First-principles data

Within RPBE on r2SCAN geometries, vacancy-assisted Ga migration in N3 Nb4 (I4/mmm) (substitutional on the Nb site, paired with V_Nb) (remark: not checked against measurements) is found to have a solute-vacancy binding energy (positive if they attract) of 0.37 eV.

Within PBEsol on r2SCAN geometries, Sc migration by the vacancy mechanism in MoN (Pnma) (on Mo's site, paired with a vacancy of Mo, axes b < c < a) (remark: not checked against measurements; the perfect host can distort, which makes this less sure; a structure wasn't relaxed in its final electronic state) is found to have a solute-vacancy binding energy (positive if they attract) of 0.32 eV.

Vacancy-assisted Be migration in Al1 Os1 (Pm-3m) (substitutional on the Os site, paired with V_Os) was studied in optB86b-vdW on r2SCAN geometries (remark: not checked against measurements), where its solute-vacancy binding energy (positive if they attract) equals 0.29 eV.

Within r2SCAN, Sb migration by the vacancy mechanism in IrAl (Pm-3m) (on Al's site, paired with a vacancy of Al) (remark: not checked against measurements; the ideal crystal is unstable in this method; may not be converged with the cell's size) is found to have a solute-vacancy binding energy (positive if they attract) of 0.82 eV.